First-principles data

Calculations on anti-Ruddlesden-Popper Sr4P2O with r2SCAN, of the electrons alone yield a refractive index (RI) of 2.514 and a birefringence Δn of 0.085.